First-principles data

Ti₄VS₈ (R3̄m) | r2SCAN + spin-orbit coupling | orbital magnetic moment of vanadium with spins along c -0.024 μB | μ_orb of V (spins ∥ a) -0.028 μB
Y₄NiS₃ (P2/c) | r2SCAN meta-GGA | electron occupation of the 4d subshell per yttrium atom 2.1 | electron occupation of the 3d subshell per nickel atom 8.9 | centroid of the occupied Ni 3d PDOS (E_F = 0) -2.02 eV | electron occupation of the 3p subshell per sulfur atom 4.7 | centroid of the occupied S 3p PDOS (E_F = 0) -4.98 eV
Na₂CaPuO₄ (P2/m) | r2SCAN meta-GGA | hull distance 3 meV per atom | cohesive energy 5.10 eV/atom | ρ_calc 5.85 g/cm3 | formation energy with SOC -2.765 eV/atom
MgPd₄Pt₃ (C2/m) | r2SCAN meta-GGA | electronic DOS at the Fermi energy 1.35 per eV per atom
CaYMgAg (P4mm) | r2SCAN meta-GGA | resistivity–mean free path product along the worst axis 20.9 ×10⁻¹⁶ Ω m²
Mg₄Rh (I4/m) | r2SCAN meta-GGA (remark: metallic, and in good metals electrons carry most of the heat) | K/G 1.52 | longitudinal sound velocity 5.38 km s⁻¹ | sound velocity v_T (shear mode) 3.18 km s⁻¹ | average elastic wave velocity v_m 3.53 km s⁻¹ | θ_D 394 K | theoretical minimum κ_L 0.92 W m⁻¹ K⁻¹
PdIn₂ (I4/mcm) | r2SCAN meta-GGA | lightness (L*) 82 | a* value 7 | b* value -2 | CIELAB chroma C* 7
ZrFe₄B₂ (P4₂/mnm) | r2SCAN meta-GGA | 450 nm reflectance 51 % | 550 nm reflectance 55 % | 633 nm reflectance 58 % | 650 nm reflectance 58 %